gaseous MoOCl was studied in PBE0-D3(BJ), where its permanent electric dipole moment equals 1.53 D, its HOMO energy equals -6.41 eV, its theoretical ΔE_HOMO-LUMO equals 3.37 eV, its vibrational energy at 0 K equals 9.4 kJ/mol and its molar entropy in the standard state at 298 K equals 301 J/(mol K). the reaction Al(CH3)3Cl* → Al(CH3)3* + Cl* on Al/Co-terminated CoAl(110) was studied in rev-vdW-DF2 (remark: the barrier may be too low, as DFT didn't follow the whole path), where its Al-Cl bond length in the transition state (breaking bond) equals 2.83 angstrom, its TS imaginary mode frequency with a frozen slab (absolute value) equals 36 cm⁻¹, its net QTAIM charge on the adsorbate in the transition state equals -0.64 e and its zero-point energy contribution to the forward activation barrier equals -0.02 eV. Within HSE06 + Boltzmann transport with a constant mean free path, LiMg2Tl (Fm-3m, #225) (r2SCAN structure) (remark: the same calculation in r2SCAN missed its lab check; the lattice has imaginary phonons at 295 K in one or more functionals) is found to have an ordinary RH (295 K, B → 0) of -0.352 ×10⁻¹⁰ m³/C. Within r2SCAN+rVV10//rev-vdW-DF2, CCH2CH2CCCH2CHC* + O* → CCH2CH2CCCHCHC* + OH* on Ir(111) (remark: the same calculation in rev-vdW-DF2 missed its lab check; a much lower path may exist) is found to have an activation barrier with respect to the separately adsorbed reactants of 1.64 eV.